First-principles data

Formula, Space group, Functional, Result, measured
UB4O8, C2/c, r²SCAN+U and HSE06, static dielectric constant 12.4, -
ZnO, P63mc, r2SCAN, strongest infrared line 392 cm-1; strongest infrared line's intensity 670 km/mol; total infrared intensity 1013 km/mol; highest polar longitudinal frequency 561 cm-1, "ZnO (hexagonal, P63mc): zone-centre LO phonon 581 cm⁻¹ (300 K)"
cubic perovskite cesium calcium fluoride, Pm-3m, r2SCAN, static dielectric constant 8.1, -
AgZnRhF6, P-31c, HSE06, electronic permittivity 2.61; refractive index 1.62; birefringence 0.066; reflectance below the gap 0.056; electronic polarisability 10.6 Å³ per formula unit, -